ωB97X-D3(BJ) gives the reactant complex of the gas-phase ligand exchange Ir(acac)(CO)2 + Al(CH3)3 → Ir(CH3)(CO)2 + Al(acac)(CH3)2 (singlet; acac: acetylacetonate) an Ir–O distance (bond broken in the reaction) of 2.06 Å, an Ir-O Mayer bond order (bond broken by the reaction) of 0.73, an Al–C distance (bond broken in the reaction) of 1.98 Å, an Al-C Mayer bond order (bond broken by the reaction) of 1.03, an Ir–C distance (bond formed in the reaction) of 3.37 Å and a Mayer bond order (MBO) of the Ir–C bond created during the reaction of 0.04.